hybrid DFT (HSE06) gives ScLaBiFeO6 (R3) (remark: not the ground state; doubtful: it includes the strain energy of another functional's geometry) an energy of mixing from ScBi2FeO6 and ScLa2FeO6 in the R3 structure of -57.51 meV/atom.